Computed values

With r²SCAN+rVV10, we obtain for the ligand transfer F* + Si(CH3)4 → CH3* + SiF(CH3)3, which hands CH3 to a top Hf atom (originally bonded to 6 F) on HfF4 in the amorphous phase (surface unit cell of 1.39 nm²) (remark: one site of one small amorphous model) a Bader atomic charge of the reacting fluorine atom in the transition-state structure of -0.79 e, a Bader atomic charge of the reacting hafnium atom in the transition-state structure of 2.81 e, a Bader atomic charge of the reacting silicon atom in the transition-state structure of 2.88 e and a Bader atomic charge of the reacting carbon atom in the transition-state structure of -0.60 e.
Calculations on a Ga atom (bonded to 4 O; 3.38 Å from the defect) at an O vacancy (charge 0; the missing O was bonded to 1 In, 1 Ga and 2 Zn; nearest metals In at 1.6 Å, Zn at 1.8 Å, Ga at 2.3 Å, Zn at 2.8 Å and Ga at 3.4 Å) in amorphous InGaZnO4 (cooled at 270 K/ps) with r²SCAN (remark: not checked against measurements; a learned potential made the glass; with the core hole its sign may differ) yield an initial-state Ga 1s binding energy relative to the average for gallium in the defect-free film of 0.10 eV and a Ga 1s BE shift (initial state only, same atom, defective minus pristine) of 0.10 eV.
Calculations on a vacancy of O next to interstitial H in bixbyite In2O3 [Ia-3] (net spin 1 μB at charge +2 and 0 μB at charge +1, in a metastable form at charge +1) with r²SCAN (remark: one charge is never the lowest (negative U); the pair isn't bound at some charges; from an extrapolated curve; such values missed their lab check) yield a structural relaxation energy of the q = +1 state from the atomic positions of the q = +2 state of 0.29 eV and a Huang–Rhys factor for lattice relaxation after the charge-state change +2 → +1, evaluated in charge state +1 of 9.3.
With r²SCAN+rVV10, we obtain for interstitial N at the coincidence interface of tetragonal MoSi2(110) with two sheets of graphene (area per solute 0.71 nm², commensurate at 4:13 surface cells, twist angle of 13.9°, in-plane strains of 2.1% and 1.8% in the graphene) (remark: not checked against measurements; an idealized interface, with no sites tried inside the graphene) a free-surface segregation energy from an interstitial site in bulk MoSi2 (negative if bound) (solute on the graphene fracture surface) of 1.14 eV.